Computed values

monoclinic MoCoNi3 (No. 8) was studied in PBEsol, where its formation energy equals -0.05 eV per atom.

Within TM, orthorhombic TaAl2 (No. 62) (remark: doubtful: it includes the strain energy of another functional's geometry) is found to have a formation energy of -0.28 eV per atom.

tetragonal AlInSe2 (No. 123) (1 + 1 superlattice) was studied in r2SCAN, where its formation energy equals -0.44 eV per atom.

tetragonal Sr3CaAg2Sb2 (No. 115) was studied in PBEsol, where its formation energy equals -0.69 eV per atom.

Mg2ZrTiO6 (R3) (2 + 2 superlattice) was studied in SevenNet-l3i5 (machine-learned potential), where its formation energy equals -2.98 eV per atom.

monoclinic Zr6Ga2CN (No. 12) (1 + 1 superlattice) was studied in SevenNet-0 (machine-learned potential), where its formation energy equals -0.85 eV per atom.

Within HSE06, TaN (P63/mmc) is found to have a formation energy of -1.20 eV per atom. Measurements on TaN (phase not stated) find a formation enthalpy of -58.2 kcal/mol (298 K).

hexagonal Ru3Ir (No. 194) was studied in rev-vdW-DF2 (remark: doubtful: it includes the strain energy of another functional's geometry), where its formation energy equals -0.05 eV per atom.